Formula  Space group  System  Method  Surface energy [J/m2]
(010) BaAgBiTe₃ surface  P2₁/m  4.5 Å film  r2SCAN+rVV10  0.46
(10-11) ilmenite ZnSnO₃ surface  -  13.1 Å film  rigid-ion Morse (force field)  2.51